Computed values

reduced-density amorphous InGaZnO$_{4}$ (ρ = 4.75 g cm⁻³), Zn atom (neighbours O at 2.01, 2.04, 2.10 and 2.10 Å; H at 1.84 and 2.00 Å; nearest metal In at 2.97 Å; 1.84 Å from the defect) at an O vacancy holding two H (charge 0; as two H on metals; the missing O was bonded to 2 In, 1 Ga and 1 Zn; nearest metals Zn at 2.0 Å, Ga at 2.4 Å, In at 2.5 Å, In at 2.5 Å and Ga at 3.3 Å) by r2SCAN meta-GGA (remark: such values missed their lab check; a learned potential made the glass; the sign means little, as η is near 1) → zinc-67 quadrupolar coupling C_Q 8.5 MHz, asymmetry parameter η of the electric field gradient tensor 0.95